Formula  Symmetry  Functional  Remark  Result
CdZn5MgS7  Cm, No. 8  DFT-PBEsol  -  me* 0.18 m_0
Al3Mg3Sb3SO2  Cm, No. 8  DFT-PBEsol  doubtful: the cell's symmetry or starting geometry may have kept it from a lower structure  min. optical phonon freq. at Γ (imag. as negative) 48.98 cm⁻¹
CdHgZn2Se4  Cm  DD-RSH-CAM  -  calculated bandgap energy 1.71 eV
Y4Se3S  Pm-3m, No. 221  DFT-PBEsol  -  ΔHf -1.92 eV atom⁻¹